Relaxed structures from a DFT study of these cases:
- the reaction Zr* + F* + NH3(g) → Zr(NH2)* + HF(g) at a top Zr atom (originally bonded to 6 F; already out on the surface, 6.4 Å from its lattice site) on fluorinated monoclinic ZrO2(-111), with 18.0 F per nm²
- the reaction Zr(NH2)* + 3 F* → Zr vacancy + ZrF3(NH2)(g) at a top Zr atom (originally bonded to 6 F; already out on the surface, 6.4 Å from its lattice site) on fluorinated monoclinic ZrO2(-111), with 18.0 F per nm²
- the reaction Zr* + 4 F* → Zr vacancy + ZrF4(g) at a top Zr atom (originally bonded to 6 F; already out on the surface, 6.4 Å from its lattice site) on fluorinated monoclinic ZrO2(-111), with 18.0 F per nm²
- the reaction Zr* + 4 F* + NH3(g) → Zr vacancy + ZrF3(NH2)(g) + HF(g) at a top Zr atom (originally bonded to 6 F; already out on the surface, 6.4 Å from its lattice site) on fluorinated monoclinic ZrO2(-111), with 18.0 F per nm²
- a top Zr atom (originally bonded to 6 F; already out on the surface, 6.4 Å from its lattice site) carrying 1 NH2 (the surface has 1 F fewer) on fluorinated monoclinic ZrO2(-111), with 18.0 F per nm²

They can include metastable forms and reference structures, such as a clean host or a free molecule. Learned potentials proposed many of the starting structures, and made any amorphous part.

A slab (F47H2NO48Zr36), relaxed in r2SCAN+rVV10 with the first 48 atoms held:
134
Lattice="11.9703 0 0 -4.9808 11.1149 0 0 0 30" pbc="T T F"
F 9.416 1.998 6.005
F 3.769 5.708 6.004
F -1.879 9.416 6
F 6.556 1.361 6.582
F 0.907 5.067 6.582
F 7.224 8.771 6.582
F 2.499 2.951 6.812
F 8.819 6.657 6.812
F 3.168 10.36 6.813
F -0.054 2.424 6.918
F 6.268 6.127 6.92
F 0.618 9.832 6.919
F 1.662 0.015 7.116
F 7.983 3.722 7.116
F 2.332 7.427 7.116
F 10.669 0.321 7.457
F 5.018 4.027 7.457
F -0.633 7.733 7.457
Zr 9.733 2.516 7.792
Zr 4.082 6.221 7.793
Zr -1.568 9.925 7.79
O 4.276 0.652 7.855
O -1.375 4.358 7.854
O 4.945 8.062 7.856
Zr 6.382 0.217 8.083
Zr 0.73 3.923 8.081
Zr 7.05 7.628 8.082
Zr 3.832 2.529 8.253
Zr -1.818 6.235 8.253
Zr 4.502 9.94 8.254
F 8.421 0.907 8.529
F 2.77 4.612 8.528
F -2.88 8.319 8.529
Zr 0.496 0.382 8.725
Zr 6.815 4.087 8.724
Zr 1.165 7.793 8.724
F 1.828 2.098 8.913
F 8.149 5.802 8.914
F 2.499 9.507 8.915
O 5.924 2.207 8.965
O 0.273 5.912 8.964
O 6.593 9.617 8.966
O -0.662 2.122 9.224
O 5.658 5.827 9.225
O 0.008 9.533 9.225
O 8.57 3.279 9.473
O 2.92 6.984 9.473
O -2.73 10.69 9.473
O 3.855 2.968 10.197
O -1.797 6.665 10.197
O 4.518 10.377 10.202
O 6.66 0.244 10.522
O 1.007 3.944 10.511
O 7.324 7.659 10.517
O 0.221 0.287 10.841
O 6.543 3.994 10.842
O 0.893 7.694 10.841
Zr 5.564 2.021 11.125
Zr -0.085 5.717 11.121
Zr 6.211 9.441 11.139
O 4.251 0.464 11.307
Zr -0.282 2.358 11.35
O -1.393 4.163 11.319
Zr 6.033 6.073 11.341
O 4.911 7.871 11.298
Zr 0.385 9.774 11.337
Zr 2.958 7.239 11.544
Zr -2.692 10.966 11.534
O 9.719 1.738 11.562
Zr 8.609 3.544 11.552
O 4.075 5.436 11.583
O -1.585 9.147 11.567
Zr -2.878 7.581 11.728
Zr 8.434 0.176 11.763
Zr 2.766 3.864 11.753
O 1.784 1.904 12.018
O 8.093 5.62 12.028
O 2.449 9.312 12.031
O 7.32 1.962 12.383
O 1.67 5.648 12.376
O -3.988 9.378 12.383
O 4.47 2.921 12.681
O -1.167 6.622 12.671
O 5.161 10.347 12.699
O -0.255 2.584 13.425
O 6.093 6.413 13.408
O 0.409 10.039 13.399
O 2.635 0.047 13.667
O 8.963 3.803 13.653
O 3.32 7.476 13.662
O 2.395 3.678 13.923
F 6.473 3.848 13.949
O -3.223 7.402 13.88
F 0.851 7.506 13.946
O 3.05 11.099 13.907
Zr 7.832 5.532 14.145
Zr 2.165 9.226 14.131
F 0.161 0.059 14.174
Zr 1.487 1.807 14.189
F 5.547 1.279 14.357
F -0.094 4.964 14.373
F 6.228 8.794 14.51
Zr 4.484 3.363 14.619
Zr -1.135 7.047 14.612
Zr -3.607 9.377 14.666
Zr 5.089 10.789 14.694
Zr 7.593 2.011 14.772
Zr 1.971 5.688 14.77
O 9.66 1.586 14.975
O 4.073 5.255 14.976
O -1.544 8.936 14.986
Zr 4.914 7.111 15.117
Zr -0.732 10.802 15.124
Zr -1.412 3.397 15.176
F 3.318 1.85 15.431
F -2.376 5.619 15.43
F 3.909 9.251 15.435
F 6.667 5.905 15.758
F 1.014 9.601 15.757
N 0.342 2.182 15.979
F 8.385 3.493 15.975
F 0.219 6.645 16.046
F 2.758 7.133 15.986
F -2.884 10.82 15.98
F 5.84 2.959 16.051
F 8.06 8.36 16.246
F 7.435 0.847 16.271
F 1.83 4.548 16.306
F 6.084 10.639 16.362
H 0.041 1.335 16.465
H 0.769 2.78 16.685
F 4.569 0.186 16.914
F -1.15 4.07 16.941
F 5.208 7.579 16.919

A slab (F47H2NO48Zr36), relaxed in r2SCAN+rVV10 with the first 48 atoms held:
134
Lattice="11.9703 0 0 -4.9808 11.1149 0 0 0 30" pbc="T T F"
F 9.416 1.998 6.005
F 3.769 5.708 6.004
F -1.879 9.416 6
F 6.556 1.361 6.582
F 0.907 5.067 6.582
F 7.224 8.771 6.582
F 2.499 2.951 6.812
F 8.819 6.657 6.812
F 3.168 10.36 6.813
F -0.054 2.424 6.918
F 6.268 6.127 6.92
F 0.618 9.832 6.919
F 1.662 0.015 7.116
F 7.983 3.722 7.116
F 2.332 7.427 7.116
F 10.669 0.321 7.457
F 5.018 4.027 7.457
F -0.633 7.733 7.457
Zr 9.733 2.516 7.792
Zr 4.082 6.221 7.793
Zr -1.568 9.925 7.79
O 4.276 0.652 7.855
O -1.375 4.358 7.854
O 4.945 8.062 7.856
Zr 6.382 0.217 8.083
Zr 0.73 3.923 8.081
Zr 7.05 7.628 8.082
Zr 3.832 2.529 8.253
Zr -1.818 6.235 8.253
Zr 4.502 9.94 8.254
F 8.421 0.907 8.529
F 2.77 4.612 8.528
F -2.88 8.319 8.529
Zr 0.496 0.382 8.725
Zr 6.815 4.087 8.724
Zr 1.165 7.793 8.724
F 1.828 2.098 8.913
F 8.149 5.802 8.914
F 2.499 9.507 8.915
O 5.924 2.207 8.965
O 0.273 5.912 8.964
O 6.593 9.617 8.966
O -0.662 2.122 9.224
O 5.658 5.827 9.225
O 0.008 9.533 9.225
O 8.57 3.279 9.473
O 2.92 6.984 9.473
O -2.73 10.69 9.473
O 3.856 2.962 10.198
O -1.81 6.647 10.2
O 4.516 10.374 10.208
O 6.661 0.236 10.531
O 1.001 3.93 10.519
O 7.338 7.637 10.554
O 0.233 0.295 10.845
O 6.551 4.001 10.826
O 0.895 7.702 10.836
Zr 5.564 2.011 11.127
Zr -0.085 5.722 11.128
Zr 6.21 9.444 11.161
O 4.255 0.459 11.324
O -1.401 4.157 11.342
O 4.926 7.871 11.312
Zr 0.388 9.764 11.347
Zr -0.284 2.359 11.36
Zr 6.056 6.072 11.392
O 9.713 1.741 11.53
Zr 8.595 3.528 11.462
Zr 2.965 7.243 11.542
Zr -2.69 10.947 11.535
O 4.102 5.439 11.594
O -1.591 9.139 11.554
Zr 2.78 3.885 11.747
Zr 8.436 0.176 11.781
Zr -2.869 7.567 11.763
O 2.457 9.31 12.047
O 1.801 1.906 12.05
O 8.123 5.555 12.115
O 1.694 5.66 12.327
O 7.336 1.978 12.362
O -3.987 9.388 12.392
O 4.505 2.941 12.676
O -1.148 6.628 12.666
O 5.168 10.381 12.714
O -0.264 2.544 13.429
O 6.129 6.455 13.442
O 0.398 9.998 13.408
F 9.031 3.708 13.58
O 2.636 0.036 13.669
O 3.339 7.469 13.664
O 2.434 3.697 13.904
O -3.236 7.42 13.896
O 3.027 11.102 13.94
F 6.545 3.838 13.963
F 0.881 7.473 13.97
Zr 1.504 1.822 14.144
Zr 2.167 9.194 14.145
F 0.176 0.078 14.248
F 5.538 1.246 14.344
F 0.055 4.923 14.349
Zr 7.885 5.542 14.259
F 6.231 8.841 14.529
Zr 4.502 3.377 14.609
Zr -1.134 6.976 14.643
Zr -3.601 9.377 14.694
Zr 5.094 10.856 14.731
Zr 2.008 5.69 14.822
Zr 7.53 1.914 14.874
O 9.608 1.659 14.96
O 4.127 5.266 14.988
Zr 4.936 7.148 15.115
O -1.562 8.906 15.054
Zr -0.752 10.758 15.134
O -2.253 5.459 15.239
Zr -1.372 3.476 15.256
F 3.314 1.868 15.407
F 3.923 9.271 15.417
F 0.449 2.379 15.801
F 8.28 3.595 15.823
F 6.681 5.933 15.81
F 1.026 9.598 15.77
F 2.79 7.17 15.999
F -2.872 10.843 15.992
F 5.84 2.897 16.06
F 0.276 6.594 16.07
F 1.936 4.545 16.346
F 8.013 8.394 16.284
F 7.448 0.797 16.392
F 5.994 10.695 16.418
F 4.599 0.223 16.894
F 5.219 7.608 16.924
N -1.236 3.599 17.237
H -0.49 3.2 17.791
H 10.041 4.034 17.833

A slab (F47H2NO48Zr36), relaxed in r2SCAN+rVV10 with the first 48 atoms held:
134
Lattice="11.9703 0 0 -4.9808 11.1149 0 0 0 30" pbc="T T F"
F 9.416 1.998 6.005
F 3.769 5.708 6.004
F -1.879 9.416 6
F 6.556 1.361 6.582
F 0.907 5.067 6.582
F 7.224 8.771 6.582
F 2.499 2.951 6.812
F 8.819 6.657 6.812
F 3.168 10.36 6.813
F -0.054 2.424 6.918
F 6.268 6.127 6.92
F 0.618 9.832 6.919
F 1.662 0.015 7.116
F 7.983 3.722 7.116
F 2.332 7.427 7.116
F 10.669 0.321 7.457
F 5.018 4.027 7.457
F -0.633 7.733 7.457
Zr 9.733 2.516 7.792
Zr 4.082 6.221 7.793
Zr -1.568 9.925 7.79
O 4.276 0.652 7.855
O -1.375 4.358 7.854
O 4.945 8.062 7.856
Zr 6.382 0.217 8.083
Zr 0.73 3.923 8.081
Zr 7.05 7.628 8.082
Zr 3.832 2.529 8.253
Zr -1.818 6.235 8.253
Zr 4.502 9.94 8.254
F 8.421 0.907 8.529
F 2.77 4.612 8.528
F -2.88 8.319 8.529
Zr 0.496 0.382 8.725
Zr 6.815 4.087 8.724
Zr 1.165 7.793 8.724
F 1.828 2.098 8.913
F 8.149 5.802 8.914
F 2.499 9.507 8.915
O 5.924 2.207 8.965
O 0.273 5.912 8.964
O 6.593 9.617 8.966
O -0.662 2.122 9.224
O 5.658 5.827 9.225
O 0.008 9.533 9.225
O 8.57 3.279 9.473
O 2.92 6.984 9.473
O -2.73 10.69 9.473
O 3.856 2.962 10.198
O -1.81 6.648 10.199
O 4.517 10.374 10.208
O 6.66 0.237 10.53
O 1.001 3.929 10.518
O 7.337 7.637 10.553
O 0.232 0.296 10.845
O 6.551 4.001 10.826
O 0.895 7.703 10.836
Zr 5.564 2.011 11.127
Zr -0.085 5.722 11.128
Zr 6.21 9.444 11.161
O 4.255 0.459 11.325
O -1.401 4.158 11.341
O 4.926 7.872 11.312
Zr 0.388 9.765 11.346
Zr -0.282 2.358 11.359
Zr 6.056 6.072 11.391
O 9.713 1.742 11.531
Zr 8.597 3.527 11.462
Zr 2.966 7.243 11.542
Zr -2.69 10.947 11.537
O 4.102 5.439 11.593
O -1.591 9.14 11.555
Zr 2.78 3.885 11.747
Zr 8.438 0.175 11.782
Zr -2.868 7.567 11.762
O 2.457 9.312 12.046
O 1.801 1.906 12.052
O 8.123 5.555 12.114
O 1.694 5.659 12.326
O 7.336 1.977 12.364
O -3.988 9.388 12.392
O 4.503 2.94 12.676
O -1.148 6.629 12.664
O 5.168 10.382 12.715
O -0.265 2.544 13.429
O 6.129 6.457 13.442
O 0.398 9.999 13.408
F 9.032 3.707 13.579
O 2.634 0.036 13.671
O 3.34 7.471 13.663
O 2.432 3.697 13.906
O -3.236 7.42 13.894
O 3.028 11.103 13.941
F 6.542 3.837 13.961
F 0.883 7.472 13.968
Zr 1.5 1.822 14.147
Zr 2.166 9.196 14.144
F 0.176 0.076 14.253
F 5.536 1.246 14.344
F 0.055 4.925 14.346
Zr 7.882 5.541 14.257
F 6.232 8.841 14.535
Zr 4.499 3.376 14.609
Zr -1.133 6.977 14.641
Zr -3.6 9.373 14.697
Zr 5.093 10.857 14.733
Zr 2.008 5.689 14.823
Zr 7.529 1.916 14.874
O 9.608 1.661 14.972
O 4.126 5.265 14.988
Zr 4.935 7.147 15.116
O -1.56 8.906 15.051
Zr -0.752 10.758 15.135
O -2.254 5.461 15.236
Zr -1.372 3.483 15.256
F 3.312 1.868 15.409
F 3.921 9.271 15.418
F 0.437 2.37 15.806
F 8.273 3.602 15.818
F 6.68 5.934 15.81
F 1.026 9.598 15.771
F 2.792 7.167 16.001
F -2.869 10.837 15.997
F 5.838 2.895 16.06
F 0.277 6.597 16.069
F 1.935 4.543 16.345
F 8.027 8.38 16.285
F 7.441 0.796 16.391
F 5.989 10.694 16.422
F 4.597 0.22 16.897
F 5.219 7.612 16.924
N -1.219 3.672 17.231
H -0.492 3.263 17.803
H -1.874 4.192 17.801

A slab (F47H2NO48Zr36), relaxed in r2SCAN+rVV10 with the first 48 atoms held:
134
Lattice="11.9703 0 0 -4.9808 11.1149 0 0 0 30" pbc="T T F"
F 9.416 1.998 6.005
F 3.769 5.708 6.004
F -1.879 9.416 6
F 6.556 1.361 6.582
F 0.907 5.067 6.582
F 7.224 8.771 6.582
F 2.499 2.951 6.812
F 8.819 6.657 6.812
F 3.168 10.36 6.813
F -0.054 2.424 6.918
F 6.268 6.127 6.92
F 0.618 9.832 6.919
F 1.662 0.015 7.116
F 7.983 3.722 7.116
F 2.332 7.427 7.116
F 10.669 0.321 7.457
F 5.018 4.027 7.457
F -0.633 7.733 7.457
Zr 9.733 2.516 7.792
Zr 4.082 6.221 7.793
Zr -1.568 9.925 7.79
O 4.276 0.652 7.855
O -1.375 4.358 7.854
O 4.945 8.062 7.856
Zr 6.382 0.217 8.083
Zr 0.73 3.923 8.081
Zr 7.05 7.628 8.082
Zr 3.832 2.529 8.253
Zr -1.818 6.235 8.253
Zr 4.502 9.94 8.254
F 8.421 0.907 8.529
F 2.77 4.612 8.528
F -2.88 8.319 8.529
Zr 0.496 0.382 8.725
Zr 6.815 4.087 8.724
Zr 1.165 7.793 8.724
F 1.828 2.098 8.913
F 8.149 5.802 8.914
F 2.499 9.507 8.915
O 5.924 2.207 8.965
O 0.273 5.912 8.964
O 6.593 9.617 8.966
O -0.662 2.122 9.224
O 5.658 5.827 9.225
O 0.008 9.533 9.225
O 8.57 3.279 9.473
O 2.92 6.984 9.473
O -2.73 10.69 9.473
O 3.848 2.965 10.207
O -1.794 6.668 10.196
O 4.52 10.371 10.193
O 6.655 0.25 10.52
O 1.007 3.95 10.532
O 7.329 7.643 10.503
O 0.225 0.29 10.839
O 6.548 3.992 10.841
O 0.889 7.694 10.841
Zr -0.085 5.723 11.129
Zr 6.237 9.424 11.114
Zr 5.539 2.035 11.151
O 4.247 0.465 11.311
Zr -0.281 2.364 11.349
O -1.406 4.167 11.329
Zr 6.025 6.065 11.318
O 4.924 7.869 11.301
Zr 0.389 9.781 11.345
Zr 8.614 3.53 11.539
O 4.06 5.447 11.542
Zr 2.952 7.252 11.544
Zr -2.694 10.953 11.548
O 9.712 1.732 11.562
O -1.568 9.147 11.579
Zr 8.419 0.16 11.734
Zr -2.873 7.592 11.735
Zr 2.789 3.88 11.778
O 1.784 1.904 12.034
O 8.102 5.607 12.021
O 2.433 9.318 12.031
O 7.315 1.964 12.389
O 1.672 5.669 12.393
O -3.976 9.362 12.35
O 4.505 2.956 12.717
O -1.186 6.629 12.677
O 5.164 10.327 12.656
O -0.267 2.614 13.402
O 6.03 6.261 13.391
O 0.447 10.118 13.418
O 3.346 7.533 13.638
O 2.648 0.069 13.667
O 8.913 3.756 13.725
O 2.374 3.687 13.92
O -3.259 7.396 13.886
F 0.817 7.541 13.942
O 3.11 11.07 13.875
F 0.188 0.077 13.959
Zr 1.479 1.817 14.136
Zr 7.802 5.538 14.096
Zr 2.173 9.23 14.171
F 6.489 3.76 14.262
F 6.238 8.646 14.338
F -0.135 4.982 14.354
F 5.553 1.382 14.526
Zr -1.181 7.058 14.619
Zr 5.189 10.736 14.6
Zr 7.691 1.947 14.7
Zr 4.42 3.381 14.736
Zr 1.907 5.698 14.787
Zr -3.683 9.379 14.793
O 9.773 1.494 14.969
O 3.995 5.303 14.983
O -1.577 8.95 14.969
Zr 4.884 7.102 15.098
Zr -0.744 10.813 15.12
Zr -1.413 3.39 15.215
F 3.225 1.834 15.439
F -2.398 5.569 15.436
F 3.985 9.281 15.446
F 0.326 2.156 15.779
F 6.701 5.953 15.754
F 0.988 9.575 15.77
F 2.667 7.245 15.918
F 0.175 6.647 16.049
F 6.538 10.298 16.047
F -2.885 10.816 16.005
F 7.405 0.791 16.218
N 8.532 3.23 16.275
F 1.798 4.541 16.288
F 8.155 8.208 16.287
F 5.355 3.186 16.411
H 8.104 4.085 16.623
F 4.541 0.17 16.92
F -0.884 4.05 16.911
F 5.142 7.53 16.918
H 8.614 2.643 17.103

A slab (F47H2NO48Zr36), relaxed in r2SCAN+rVV10 with the first 48 atoms held:
134
Lattice="11.9703 0 0 -4.9808 11.1149 0 0 0 30" pbc="T T F"
F 9.416 1.998 6.005
F 3.769 5.708 6.004
F -1.879 9.416 6
F 6.556 1.361 6.582
F 0.907 5.067 6.582
F 7.224 8.771 6.582
F 2.499 2.951 6.812
F 8.819 6.657 6.812
F 3.168 10.36 6.813
F -0.054 2.424 6.918
F 6.268 6.127 6.92
F 0.618 9.832 6.919
F 1.662 0.015 7.116
F 7.983 3.722 7.116
F 2.332 7.427 7.116
F 10.669 0.321 7.457
F 5.018 4.027 7.457
F -0.633 7.733 7.457
Zr 9.733 2.516 7.792
Zr 4.082 6.221 7.793
Zr -1.568 9.925 7.79
O 4.276 0.652 7.855
O -1.375 4.358 7.854
O 4.945 8.062 7.856
Zr 6.382 0.217 8.083
Zr 0.73 3.923 8.081
Zr 7.05 7.628 8.082
Zr 3.832 2.529 8.253
Zr -1.818 6.235 8.253
Zr 4.502 9.94 8.254
F 8.421 0.907 8.529
F 2.77 4.612 8.528
F -2.88 8.319 8.529
Zr 0.496 0.382 8.725
Zr 6.815 4.087 8.724
Zr 1.165 7.793 8.724
F 1.828 2.098 8.913
F 8.149 5.802 8.914
F 2.499 9.507 8.915
O 5.924 2.207 8.965
O 0.273 5.912 8.964
O 6.593 9.617 8.966
O -0.662 2.122 9.224
O 5.658 5.827 9.225
O 0.008 9.533 9.225
O 8.57 3.279 9.473
O 2.92 6.984 9.473
O -2.73 10.69 9.473
O 3.84 2.95 10.202
O -1.811 6.652 10.207
O 4.531 10.414 10.189
O 6.662 0.234 10.532
O 1.011 3.939 10.523
O 7.327 7.638 10.546
O 0.227 0.307 10.821
O 6.546 4.006 10.815
O 0.899 7.699 10.844
Zr 5.57 2.018 11.126
Zr 6.205 9.441 11.149
Zr -0.107 5.743 11.153
O 4.257 0.459 11.306
Zr -0.272 2.356 11.282
O -1.389 4.153 11.308
O 4.903 7.867 11.259
Zr 0.388 9.771 11.347
Zr 6.032 6.075 11.351
Zr 8.6 3.553 11.493
Zr 2.962 7.247 11.536
Zr -2.69 10.966 11.535
O 9.775 1.766 11.632
O 4.066 5.433 11.603
O -1.589 9.146 11.552
Zr 8.449 0.176 11.776
Zr 2.77 3.848 11.786
Zr -2.868 7.577 11.781
O 2.47 9.32 12.036
O 1.717 1.911 12.116
O 8.084 5.586 12.08
O 7.384 1.998 12.31
O -3.982 9.399 12.35
O 1.651 5.655 12.397
O 4.492 2.91 12.658
O -1.144 6.638 12.706
O 5.133 10.309 12.672
O 6.056 6.477 13.418
O 0.422 9.96 13.408
F -0.223 2.774 13.452
O 2.74 0.026 13.63
F 9.224 3.955 13.629
O 3.294 7.452 13.648
O 8.057 0.034 13.921
O 2.448 3.707 13.94
O -3.247 7.461 13.916
O 6.625 3.818 14.051
Zr 2.199 9.23 14.141
O 0.175 0.192 14.163
Zr 7.676 5.541 14.188
F 0.837 7.462 14.22
F 5.624 1.225 14.305
Zr 1.565 1.676 14.284
F 6.232 8.843 14.547
Zr 4.662 3.444 14.585
F -0.122 5.025 14.592
Zr -3.64 9.521 14.624
Zr 2.086 5.678 14.666
Zr -1.23 7.125 14.715
Zr 5.21 10.934 14.679
O 9.699 1.766 14.901
Zr 7.559 1.981 14.868
O 4.142 5.312 15.03
O -1.59 9.037 15.053
Zr -0.682 10.825 15.15
Zr 4.887 7.232 15.21
F 3.452 1.879 15.346
F 3.978 9.298 15.364
Zr -1.418 3.528 15.475
F -2.455 5.599 15.45
F 6.683 6.159 15.834
F 1.097 9.728 15.773
F -2.92 11.105 15.899
N 0.4 2.375 16.023
F 8.398 3.558 15.954
F 2.742 7.21 15.952
F 5.825 2.806 16.128
F 1.75 4.788 16.336
F 8.023 8.661 16.295
F 7.536 0.859 16.395
F -0.334 6.851 16.396
F 5.908 10.795 16.473
H 0.14 1.567 16.595
H 0.922 2.999 16.643
F 4.51 0.159 16.969
F 5.09 7.634 17.033
F -1.379 3.929 17.305

A slab (F47H2NO48Zr36), relaxed in r2SCAN+rVV10 with the first 48 atoms held:
134
Lattice="11.9703 0 0 -4.9808 11.1149 0 0 0 30" pbc="T T F"
F 9.416 1.998 6.005
F 3.769 5.708 6.004
F -1.879 9.416 6
F 6.556 1.361 6.582
F 0.907 5.067 6.582
F 7.224 8.771 6.582
F 2.499 2.951 6.812
F 8.819 6.657 6.812
F 3.168 10.36 6.813
F -0.054 2.424 6.918
F 6.268 6.127 6.92
F 0.618 9.832 6.919
F 1.662 0.015 7.116
F 7.983 3.722 7.116
F 2.332 7.427 7.116
F 10.669 0.321 7.457
F 5.018 4.027 7.457
F -0.633 7.733 7.457
Zr 9.733 2.516 7.792
Zr 4.082 6.221 7.793
Zr -1.568 9.925 7.79
O 4.276 0.652 7.855
O -1.375 4.358 7.854
O 4.945 8.062 7.856
Zr 6.382 0.217 8.083
Zr 0.73 3.923 8.081
Zr 7.05 7.628 8.082
Zr 3.832 2.529 8.253
Zr -1.818 6.235 8.253
Zr 4.502 9.94 8.254
F 8.421 0.907 8.529
F 2.77 4.612 8.528
F -2.88 8.319 8.529
Zr 0.496 0.382 8.725
Zr 6.815 4.087 8.724
Zr 1.165 7.793 8.724
F 1.828 2.098 8.913
F 8.149 5.802 8.914
F 2.499 9.507 8.915
O 5.924 2.207 8.965
O 0.273 5.912 8.964
O 6.593 9.617 8.966
O -0.662 2.122 9.224
O 5.658 5.827 9.225
O 0.008 9.533 9.225
O 8.57 3.279 9.473
O 2.92 6.984 9.473
O -2.73 10.69 9.473
O 3.839 2.95 10.202
O -1.811 6.652 10.206
O 4.53 10.414 10.189
O 6.663 0.235 10.533
O 1.01 3.939 10.523
O 7.328 7.638 10.545
O 0.227 0.306 10.82
O 6.546 4.005 10.815
O 0.899 7.699 10.844
Zr 5.57 2.018 11.128
Zr 6.205 9.441 11.149
Zr -0.107 5.743 11.152
O 4.257 0.459 11.305
Zr -0.273 2.355 11.282
O -1.39 4.153 11.308
O 4.904 7.866 11.258
Zr 0.388 9.771 11.348
Zr 6.031 6.074 11.35
Zr 8.601 3.553 11.492
Zr 2.962 7.247 11.534
Zr -2.691 10.966 11.536
O 9.775 1.765 11.632
O 4.066 5.433 11.603
O -1.589 9.147 11.554
Zr 8.449 0.175 11.776
Zr 2.77 3.848 11.785
Zr -2.868 7.578 11.781
O 2.47 9.319 12.037
O 1.716 1.911 12.115
O 8.084 5.586 12.079
O 7.384 1.998 12.313
O -3.982 9.4 12.349
O 1.65 5.655 12.397
O 4.492 2.911 12.658
O -1.145 6.636 12.705
O 5.135 10.308 12.671
O 6.056 6.478 13.417
O 0.424 9.961 13.409
F -0.223 2.777 13.453
O 2.742 0.029 13.629
F 9.222 3.954 13.628
O 3.297 7.451 13.646
O 8.058 0.032 13.92
O 2.447 3.707 13.941
O -3.247 7.462 13.916
O 6.623 3.82 14.049
Zr 2.199 9.228 14.144
O 0.176 0.194 14.162
Zr 7.677 5.542 14.186
F 0.834 7.463 14.219
F 5.624 1.227 14.305
Zr 1.566 1.677 14.285
F 6.233 8.843 14.545
Zr 4.663 3.446 14.586
F -0.123 5.03 14.594
Zr -3.64 9.523 14.624
Zr 2.086 5.679 14.664
Zr -1.231 7.126 14.715
Zr 5.211 10.934 14.677
O 9.7 1.767 14.899
Zr 7.56 1.983 14.862
O 4.14 5.313 15.032
O -1.59 9.039 15.052
Zr 4.888 7.232 15.205
Zr -0.682 10.826 15.151
F 3.454 1.881 15.347
F -2.456 5.598 15.449
F 3.981 9.297 15.364
Zr -1.418 3.528 15.474
F 6.688 6.163 15.832
F 1.095 9.726 15.775
F 2.73 7.219 15.944
F -2.92 11.109 15.898
N 0.401 2.376 16.024
F 8.398 3.558 15.951
F 5.827 2.811 16.128
F 1.744 4.794 16.336
F 8.019 8.668 16.296
F 7.534 0.858 16.387
F -0.344 6.86 16.402
F 5.909 10.796 16.472
H 0.141 1.566 16.594
H 0.922 2.999 16.645
F 4.509 0.157 16.971
F 5.079 7.613 17.034
F -1.382 3.926 17.305

A slab (F47H2NO48Zr36), relaxed in r2SCAN+rVV10 with the first 48 atoms held:
134
Lattice="11.9703 0 0 -4.9808 11.1149 0 0 0 30" pbc="T T F"
F 9.416 1.998 6.005
F 3.769 5.708 6.004
F -1.879 9.416 6
F 6.556 1.361 6.582
F 0.907 5.067 6.582
F 7.224 8.771 6.582
F 2.499 2.951 6.812
F 8.819 6.657 6.812
F 3.168 10.36 6.813
F -0.054 2.424 6.918
F 6.268 6.127 6.92
F 0.618 9.832 6.919
F 1.662 0.015 7.116
F 7.983 3.722 7.116
F 2.332 7.427 7.116
F 10.669 0.321 7.457
F 5.018 4.027 7.457
F -0.633 7.733 7.457
Zr 9.733 2.516 7.792
Zr 4.082 6.221 7.793
Zr -1.568 9.925 7.79
O 4.276 0.652 7.855
O -1.375 4.358 7.854
O 4.945 8.062 7.856
Zr 6.382 0.217 8.083
Zr 0.73 3.923 8.081
Zr 7.05 7.628 8.082
Zr 3.832 2.529 8.253
Zr -1.818 6.235 8.253
Zr 4.502 9.94 8.254
F 8.421 0.907 8.529
F 2.77 4.612 8.528
F -2.88 8.319 8.529
Zr 0.496 0.382 8.725
Zr 6.815 4.087 8.724
Zr 1.165 7.793 8.724
F 1.828 2.098 8.913
F 8.149 5.802 8.914
F 2.499 9.507 8.915
O 5.924 2.207 8.965
O 0.273 5.912 8.964
O 6.593 9.617 8.966
O -0.662 2.122 9.224
O 5.658 5.827 9.225
O 0.008 9.533 9.225
O 8.57 3.279 9.473
O 2.92 6.984 9.473
O -2.73 10.69 9.473
O 3.834 2.951 10.225
O -1.802 6.652 10.198
O 4.528 10.408 10.186
O 1.012 3.908 10.545
O 7.345 7.629 10.524
O 6.649 0.266 10.55
O 0.239 0.314 10.815
O 6.551 4.001 10.826
O 0.885 7.704 10.836
Zr -0.06 5.722 11.147
Zr 6.195 9.427 11.127
Zr 5.53 2.053 11.179
O 4.925 7.853 11.213
Zr -0.269 2.353 11.282
O -1.392 4.158 11.337
Zr 6.036 6.069 11.348
Zr 0.407 9.772 11.345
O 4.241 0.459 11.354
Zr 8.615 3.553 11.485
Zr -2.681 10.959 11.509
O 9.747 1.756 11.589
O 4.099 5.427 11.598
Zr 2.962 7.244 11.551
O -1.58 9.151 11.601
Zr -2.871 7.556 11.742
Zr 8.442 0.165 11.764
Zr 2.804 3.876 11.86
O 2.454 9.329 12.001
O 1.773 1.862 12.141
O 8.087 5.579 12.099
O 1.701 5.671 12.311
O -3.982 9.4 12.31
O 7.352 2.019 12.383
O -1.179 6.627 12.666
O 5.174 10.288 12.667
O 4.493 2.91 12.753
F -0.217 2.676 13.361
O 6.053 6.441 13.425
O 0.493 10.079 13.404
O 3.474 7.64 13.576
F 8.91 3.784 13.654
O -2.325 11.065 13.816
O 8.096 0.022 13.876
O -3.263 7.448 13.896
O 2.364 3.708 14.018
F 0.867 7.54 13.999
Zr 2.256 9.216 14.15
Zr 1.461 1.749 14.242
Zr 7.677 5.509 14.222
O 0.211 0.129 14.261
F -0.026 5.075 14.335
O 6.525 3.823 14.437
Zr -3.554 9.447 14.484
F 5.637 1.353 14.635
Zr -1.174 6.953 14.635
Zr 7.723 2.066 14.669
Zr 5.236 10.929 14.67
O 9.771 1.731 14.84
Zr 4.516 3.445 14.815
F 6.345 8.831 14.751
Zr 1.841 5.601 15.032
O -1.519 8.916 15.009
O 4.005 5.37 15.054
Zr 4.856 7.206 15.138
Zr -0.602 10.758 15.089
F 3.26 1.72 15.384
F -2.52 5.654 15.448
F 4.016 9.358 15.426
F 6.755 6.319 15.83
F 2.624 7.363 15.833
F 1.155 9.769 15.798
F 0.411 2.227 15.93
F 0.174 6.641 16.139
F 8.5 3.364 16.196
F 7.623 0.992 16.286
F -3.676 9.861 16.363
F 5.07 3.096 16.609
F 1.895 4.544 16.579
N 10.732 0.181 16.805
Zr 10.316 2.436 16.793
F -0.895 10.906 16.949
F 4.957 7.571 17.003
F -0.845 4.122 17.135
H 6.692 10.994 17.05
H 5.135 10.875 17.499
F 9.587 2.108 18.504
